We ran MACE-MPA-0 (machine-learned potential) on Nb2MoAu2 in I4/mmm and found that its bulk modulus is 158 GPa.

When PtTe2 in Pa-3 is calculated with PET-OMAD-S (machine-learned potential), the bulk modulus is 97 GPa.

We ran PBEsol on tetragonal VNi₆In in No. 123 and found that its bulk modulus is 206 GPa.

When trigonal La₃TeS₂ in No. 164 is calculated with PET-OMat-S (machine-learned potential), the bulk modulus is 68 GPa.